First-principles data

θ-Al2O3 (C2/m), vacancy of Al, charge -2, spin 1/2, on the Al site with 4 O at a mean 1.77 Å, about Cs symmetry, nucleus: Al with 4 O at 1.75 to 1.77 Å, 4.31 Å from the atom with the most spin, mean of 2 alike; r2SCAN on HSE06 geometries (remark: the isotropic part lacks core polarization); ²⁷Al isotropic hyperfine coupling constant: 0.78 MHz; ²⁷Al anisotropic hyperfine constant b (A∥ = a + 2b): 0.38 MHz